First-principles data

a-InGaZnO4 obtained at a quenching rate of 3 K ps⁻¹, Zn atom (neighbours O at 1.93, 1.98 and 1.99 Å; nearest metal Ga at 2.99 Å; 2.12 Å from the defect) at an O vacancy (charge +1; the missing O was bonded to 1 In, 1 Ga and 2 Zn; nearest metals Ga at 1.8 Å, Zn at 2.1 Å, Zn at 2.5 Å, In at 2.6 Å and Ga at 3.5 Å) by r2SCAN (remark: a learned potential made the glass; it may ionize in a larger cell; this form is never the stable one in HSE06) → s-projected atomic spin population (PAW sphere) 0.037 electrons, l = 1 projected spin population in the atom's PAW augmentation sphere 0.037 electrons, local d spin magnetization in the PAW sphere 0.008 electrons